| formula | space group | case | functional | result |
|---|---|---|---|---|
| orthorhombic intermetallic ScNiGa2 | Cmcm | (001) facet, t_film = 12.8 Å | GGA-PBEsol | work function Φ 4.27 eV |
| trirutile-type MgBi2O6 | - | Ti atom occupying a Mg lattice site, site fraction 1/4 | mBEEF | substitution energy E_sub -2.74 eV |
| tetragonal intermetallic MgTiCuIn | P4mm | (110) facet, t_film = 4.3 Å | r²SCAN | density of states within about 0.2 eV of the Fermi energy 0.856 states/eV per atom |
| Be12Ti | I4/mmm | Mg substituting for Ti, 1 in 4 | PET-MAD-S 1.6 (machine-learned potential) | substitution energy E_sub 2.28 eV |
| Sr2PtH4 | I4/mmm | Ag substituting for Pt, 1 in 5 | r²SCAN | lattice parameter a 3.840 Å; unit-cell edge length c 14.19 Å; average of the 2 shortest interatomic distances from the doping site 1.674 Å; change in cell volume per atom 1.809 % |
| CsRhSe2 | P-3m1 | (11-20) surface, 7.7 Å film | r²SCAN | avg. NN distance rNN 2.689 Å; distance between the top and bottom atomic planes of the slab 7.527 Å; smallest interatomic separation 2.367 Å |
| Nb4AlC2P | P-6m2 | (11-20) surface, 7.9 Å film | BEEF-vdW | density of states within about 0.2 eV of the Fermi energy 0.708 states/eV per atom |
| tetragonal intermetallic YSc2Pd3 | P4/mmm | - | SevenNet-0 (machine-learned potential) | Hill shear modulus 15.82 GPa; Hill-averaged Young's modulus 45.16 GPa; C11 110.9 GPa; C12 95.56 GPa; C13 97.42 GPa; C33 128.6 GPa |